Simulation summary

At the DFT-PBEsol level, the (11-20) surface plane of PdNiF6 [R-3] (d_slab = 4.9 Å) shows an ionization energy of 8.44 eV.
At the TASK level, the (110) surface plane of Sr2OsH6 [Fm-3m] (d_slab = 8.0 Å) shows an ionization energy of 3.54 eV.
According to DFT-PBEsol, the (10-10) surface of CsH [P63/mmc] (11.2 Å film) has an ionization energy of 2.06 eV.
At the DFT-r2SCAN level, the (110) surface plane of BaVS3 [C2221] (d_slab = 5.7 Å) (remark: doubtful: the result may have an error that comes from the set-up or the analysis) shows an ionization energy of 3.78 eV.